Calculated properties

[r2SCAN on r2SCAN+rVV10 geometries] clean W(110), N atom (bonded to 3 C, and to W of the surface) of intact adsorbed NMe3, coverage 0.88 per nm²: Q_Bader of N (ground state) = -1.15 e, Bader charge on core-ionised N, counting the hole's positive charge = -1.14 e, adsorbate's uptake of Bader electrons in response to core ionisation (overstates the charge transfer) = 0.35
[r2SCAN] nickel monosilicide (Pnma), interstitial N diffusion, at the highest saddle for diffusion along [100], N next to 2 Si and 2 Ni: Bader charge on N = -1.98 e, N Bader volume = 10.6 Å3
[r2SCAN on r2SCAN+rVV10 geometries] bare α-Al2O3(0001), N atom (in C2H6N; bonded to 2 C, and to Al of the surface) of the adsorbed product of the step SiMe3(NMe2) → SiMe3* + NMe2*, coverage 0.73 per nm² (remark: the product may have lower forms): Q_Bader of N (ground state) = -1.46 e, Bader charge on core-ionised N, counting the hole's positive charge = -1.29 e, adsorbate's uptake of Bader electrons in response to core ionisation (overstates the charge transfer) = 0.13
[r2SCAN] disilicon dinitride oxide (Cmc2₁), Sb replacing Si (SbSi), charge +1, atom: N with 2 Si at 1.73 to 1.74 Å and 1 Sb at 1.92 Å, 1.9 Å from the defect: QTAIM atomic charge of N in the ground state = -1.98 e, N Bader charge variation ΔQ with respect to the perfect lattice = 0.33 e
[r2SCAN on r2SCAN+rVV10 geometries] bare AlN(10-10), surface N atom (bonded to 3 Al, and to Mo of the adsorbate; 0.1 Å above the adsorbate-free surface's top heavy atom) beside intact adsorbed MoO2Cl2, coverage 1.08 per nm² (remark: partly dissociated, with a bond stretched by over 18%; at best metastable, as a reacted form is lower): Q_Bader of N (ground state) = -1.96 e, Bader charge on core-ionised N, counting the hole's positive charge = -1.57 e
[r2SCAN] beta-silicon nitride, C–O complex (C_N–Oᵢ), charge -1, on the N site with 3 Si at 1.73 to 1.74 Å: net Bader charge of one nitrogen atom located 3.6 Å from the centre of the defect = -2.31 e, net Bader charge of one silicon atom located 3.9 Å from the centre of the defect = 3.09 e, net Bader charge of one nitrogen atom located 4.1 Å from the centre of the defect = -2.27 e
[r2SCAN] rutile germania (P4₂/mnm), N–N complex (NO–NO), charge +2, atom: N with 1 N at 1.24 Å and 1 Ge at 1.82 Å, part of the defect: QTAIM atomic charge of N in the ground state = -0.51 e
[r2SCAN on r2SCAN+rVV10 geometries] silanol-terminated SiO₂ (α-cristobalite, (101) face) with 4.9 single ≡Si–OH sites per nm², N atom (in C4H13MoN2; bonded to 2 C and Mo; N-C 1.46 Å, N-Mo 1.90 Å) of the adsorbed product of the step O-Mo(NMe2)3* → O-MoH(NMe2)2* + MeN=CH2 (earlier: Mo(NMe2)4 binds at O-H and loses NMe2 as HNMe2), coverage 0.61 per nm² (remark: not fully relaxed in its magnetic state; the product may have lower forms): Q_Bader of N (ground state) = -1.09 e, Bader charge on core-ionised N, counting the hole's positive charge = -1.12 e, adsorbate's uptake of Bader electrons in response to core ionisation (overstates the charge transfer) = 0.18
[r2SCAN] wurtzite GaN (P63mc), vacancy of N, charge +1, atom: N with 4 Ga at 1.92 to 1.98 Å, 3.2 Å from the defect (remark: the vacancy's electrons may be shared out unevenly): QTAIM atomic charge of N in the ground state = -1.60 e, N Bader charge variation ΔQ with respect to the perfect lattice = 0.01 e
[r2SCAN on r2SCAN+rVV10 geometries] bare NiAl(110) surface, N atom (in C6H18N3Si; bonded to 2 C and Si) of reacted SiH(NMe2)3 (split into C6H18N3Si (on Al and Ni) and H (on Ni)), coverage 1.08 per nm² (remark: other products may be lower): Q_Bader of N (ground state) = -1.55 e
[r2SCAN on r2SCAN+rVV10 geometries] gaseous (ethyldimethylamine)trihydridoaluminium (AlH3(NEtMe2)), N atom (bonded to 3 C and Al), isolated molecule: Q_Bader of N (ground state) = -1.24 e, Bader charge on core-ionised N, counting the hole's positive charge = -1.20 e
[r2SCAN on r2SCAN+rVV10 geometries] gaseous bis(tert-butylamino)silane (SiH2(NHtBu)2), N atom (bonded to H, C and Si; one of 2 alike), isolated molecule: Q_Bader of N (ground state) = -1.58 e, Bader charge on core-ionised N, counting the hole's positive charge = -1.37 e
[r2SCAN on r2SCAN+rVV10 geometries] (111) surface of TiN with a full oxygen overlayer where the next nitrogen layer would lie and hydrogen on every third oxygen atom, N atom (in NH3, which has no bond to the surface; bonded to 3 H; accepting an H bond from O) of reacted NH2 (turned into NH3 (with H from the slab, with no bond to the surface)), coverage 1.08 per nm² (remark: an idealized termination; other products may be lower; a charge-transfer final state, so the main line may lie higher): Bader charge on core-ionised N, counting the hole's positive charge = -1.47 e, adsorbate's uptake of Bader electrons in response to core ionisation (overstates the charge transfer) = 0.57
[r2SCAN] Ru (P63/mmc), interstitial N, 96-site supercell: Bader charge on N = -1.09 e, shortest N-Ru interatomic distance = 2.01 Å, number of nearest neighbors of the N atom = 6, Ω_rel = 8.1 Å3, isotropic part of the elastic dipole tensor = 17.0 eV
[r2SCAN] BN (F-43m), Si on B's site, charge +1, atom: N with 3 B at 1.57 Å and 1 Si at 1.68 Å, 1.7 Å from the defect: QTAIM atomic charge of N in the ground state = -2.25 e, N Bader charge variation ΔQ with respect to the perfect lattice = -0.06 e
[r2SCAN] c-indium(III) oxide, F–N complex (FO–NO), charge 0, atom: N with 4 In at 2.12 to 2.17 Å, part of the defect: QTAIM atomic charge of N in the ground state = -1.48 e
[RPBE] Co (P63/mmc), N migration by the interstitial mechanism, ferromagnetic, at the highest saddle for diffusion in three dimensions, N next to 4 Co: Bader charge on N = -0.98 e, N Bader volume = 7.8 Å3, N magnetic moment = 0.07 Bohr magnetons, Δμ_tot relative to the defect-free crystal = -2.8 Bohr magnetons
[r2SCAN on r2SCAN+rVV10 geometries] uncovered (111) face of CoSi₂ with a terminal silicon–cobalt–silicon trilayer, N atom (bonded to 2 C and Zr) of intact adsorbed Zr(NEtMe)4, coverage 0.91 per nm² (remark: the hole is probably overscreened in this small cell): Bader charge on core-ionised N, counting the hole's positive charge = -1.19 e, adsorbate's uptake of Bader electrons in response to core ionisation (overstates the charge transfer) = 0.70
[r2SCAN on r2SCAN+rVV10 geometries] bare a-InGaZnO₄, N atom (bonded to 3 H, and to Zn of the surface; donating an H bond to O) of intact adsorbed NH3, coverage 0.86 per nm² (remark: one small patch, and a learned potential made the glass): Q_Bader of N (ground state) = -1.29 e, Bader charge on core-ionised N, counting the hole's positive charge = -1.26 e, adsorbate's uptake of Bader electrons in response to core ionisation (overstates the charge transfer) = 0.23
[r2SCAN on r2SCAN+rVV10 geometries] gaseous trimethyl(pyrrolidino)silane (SiMe3(NC4H8)), N atom (bonded to 2 C and Si), isolated molecule: Q_Bader of N (ground state) = -1.52 e, Bader charge on core-ionised N, counting the hole's positive charge = -1.30 e
[r2SCAN on r2SCAN+rVV10 geometries] (NH₂ + H)/Si(100)-(2×1) (one pair per dimer, all NH₂ on one side of the row), surface N atom (bonded to 2 H and Si, and to Mo of the adsorbate; 0.1 Å above the adsorbate-free surface's top heavy atom; one of 2 alike) beside reacted MoO2Cl2 (split into Cl2MoO (on N) and O (on Si)), coverage 0.85 per nm² (remark: other products may be lower): Q_Bader of N (ground state) = -1.56 e, Bader charge on core-ionised N, counting the hole's positive charge = -1.46 e, highest minus lowest initial-state N 1s core-level shift (CLS) among like atoms = 0.13 eV
[r2SCAN on r2SCAN+rVV10 geometries] bare Mo(110), N atom (in C4H12N2Sn; bonded to 2 C and Sn, and to Mo of the surface) of reacted Sn(NMe2)4 (split into C4H12N2Sn (on Mo) and 2 × C2H6N (on Mo)), coverage 0.89 per nm² (remark: other products may be lower): Q_Bader of N (ground state) = -1.26 e, Bader charge on core-ionised N, counting the hole's positive charge = -1.21 e, adsorbate's uptake of Bader electrons in response to core ionisation (overstates the charge transfer) = 0.69
[r2SCAN on r2SCAN+rVV10 geometries] clean Ir(111), N atom (in C3H9AlN; bonded to 3 C and Al) of reacted AlH3(NMe3) (split into C3H9AlN (on Ir) and 3 × H (on Ir)), coverage 0.98 per nm² (remark: other products may be lower): Q_Bader of N (ground state) = -1.31 e
[r2SCAN on r2SCAN+rVV10 geometries] hydroxylated monoclinic HfO₂(1̄11) surface (2.3 terminal OH/nm², 2.3 bridging OH/nm²), N atom (in C8H25N4Sn; bonded to 2 C and Sn) of reacted Sn(NMe2)4 (turned into C8H25N4Sn (with H from the slab, on Hf and O)), coverage 0.76 per nm² (remark: other products may be lower): Q_Bader of N (ground state) = -1.31 e, Bader charge on core-ionised N, counting the hole's positive charge = -1.21 e, adsorbate's uptake of Bader electrons in response to core ionisation (overstates the charge transfer) = 0.17